DFT results

lanthanum osmium iridium silicide La10Os7Ir3Si10 [P2_1, monoclinic] | r²SCAN | V/N 21.6 Å3/atom
MnZn5Sn5SiSb3As9 [P1, triclinic] | r2SCAN+rVV10 | formation enthalpy -0.18 eV per atom
Tl2ThTe3 [Pnma] | r2SCAN+rVV10 | formation enthalpy -0.90 eV per atom
silver aluminum tin selenide AgAlSnSe4 [Imma, orthorhombic], beryllium substituting for aluminum | the study of a defect (r2SCAN, along one configuration coordinate) | acceptor-related photoluminescence bandwidth (room temperature) 0.18 eV